Computed values

At the r2SCAN+rVV10 level, a bilayer of GaSe-type Ga2SSe (S-Ga-Ga-Se from the bottom) on PtSe2 with its upper layer shifted 7/12 of the cell's long diagonal from AbC CaaC stacking (bottom-up site labels, anion sites upper case, layers lattice-matched by strain, AbC AbbA located at 1/3) (remark: not checked against measurements) shows an energy relative to AbC AbbA stacking of 8.62 meV per unit cell, an interlayer spacing between the facing atomic planes of 3.246 Å and an electrostatic potential step (vacuum above minus below) of 289.8 mV.
At the rev-vdW-DF2 level, a bilayer of GaSe-type GaInS2 (S-Ga-In-S from the bottom) on PtSe2 in AbC CaaC stacking (stacking listed bottom to top, anions in uppercase, layers strained to a common in-plane lattice constant) (remark: not checked against measurements; sensitive to the choice of valence shells) shows an energy relative to AbC AbbA stacking of 87.39 meV per unit cell and an interlayer spacing between the facing atomic planes of 3.742 Å.
At the LDA level, a bilayer of GaSe-type GaInSe2 (Se-In-Ga-Se from the bottom) on ZrSe2 in AbC BccB stacking (stacking listed bottom to top, anions in uppercase, layers strained to a common in-plane lattice constant) (remark: not checked against measurements) shows an energy relative to AbC AbbA stacking of 23.19 meV per unit cell, an interlayer spacing between the facing atomic planes of 2.999 Å, an electrostatic potential step (vacuum above minus below) of 286.5 mV, an interlayer shear mode of rigid layers of 10.4 cm-1 and an interlayer breathing mode of rigid layers of 29.2 cm-1.
At the r2SCAN+rVV10 level, a bilayer of GaSe-type Ga2SeTe (Se-Ga-Ga-Te from the bottom) on SnSe2 in AbC BccB stacking (sites lettered from the bottom, anions in capitals, strained to a common lattice) (remark: not checked against measurements) shows an energy relative to AbC AbbA stacking of 4.20 meV per unit cell, an interlayer spacing between the facing atomic planes of 3.210 Å, an electrostatic potential step (vacuum above minus below) of 426.1 mV, an interlayer shear mode of rigid layers of 13.5 cm-1, an interlayer breathing mode of rigid layers of 25.0 cm-1 and an electron transfer from the lower layer to the upper of -2.69 ×10¹² cm⁻².
According to optB86b-vdW, a bilayer of GaSe-type GaInS2 (S-Ga-In-S from the bottom) on HfSe2 midway between AbC AbbA and AbC BccB stacking (stacking listed bottom to top, anions in uppercase, layers strained to a common in-plane lattice constant) (remark: not checked against measurements; sensitive to the choice of valence shells) has an energy relative to AbC AbbA stacking of 25.78 meV per unit cell and an interlayer spacing between the facing atomic planes of 3.198 Å.
At the HSE06-D3(BJ) on r2SCAN+rVV10 geometries level, a bilayer of GaSe-type Ga2SSe (Se-Ga-Ga-S from the bottom) on ZrS2 in AbC CaaC stacking (sites lettered from the bottom, anions in capitals, strained to a common lattice) (remark: not checked against measurements; sensitive to the layer spacing, which this method didn't relax) shows an energy relative to AbC AbbA stacking of 110.91 meV per unit cell.
At the r2SCAN+rVV10 level, a bilayer of GaSe-type GaInS2 (S-In-Ga-S from the bottom) on ZrS2 with its upper layer shifted 5/6 of the cell's long diagonal from AbC CaaC stacking (sites lettered from the bottom, anions in capitals, strained to a common lattice, AbC AbbA is at 1/3) (remark: not checked against measurements) shows an energy relative to AbC AbbA stacking of 45.04 meV per unit cell, an interlayer spacing between the facing atomic planes of 3.389 Å and an electrostatic potential step (vacuum above minus below) of 465.1 mV.
At the rev-vdW-DF2 level, a parallel bilayer of GaSe-type AlSe on HfSe2 midway between AbC AbbA and AbC BccB stacking (sites lettered from the bottom, anions in capitals, strained to a common lattice) (remark: not checked against measurements; sensitive to the choice of valence shells) shows an energy relative to AbC AbbA stacking of 22.64 meV per unit cell and an interlayer spacing between the facing atomic planes of 3.273 Å.